Simulation summary

ωB97M-V/C-PCM//B3LYP-D4 gives aqueous-phase scission of the silicon–oxygen bond in Si(OH)F2-OSi(OH)3 (a molecular model for SiO2) by the H2F3⁻ ion (3 extra explicit H2O, [etchant] = 1 M, associative pathway) (remark: this method missed its lab check) an Int3 adduct free energy vs. free reactants (25 °C) of -17.6 kJ mol⁻¹, a TS4 Gibbs energy ΔG referenced to the separate reactants at 25 °C (transfer of hydrogen) of -12.2 kJ mol⁻¹, a ΔG(separated reactants → adduct Int4) at 25 °C of -15.5 kJ mol⁻¹, a ΔG_TS5 vs. separate reactants (Si-O breaking, H transfer, 25 °C) of -4.2 kJ mol⁻¹ and a Gibbs energy ΔG of the post-reactive complex relative to the reactants at infinite separation (25 °C) of -14.4 kJ mol⁻¹.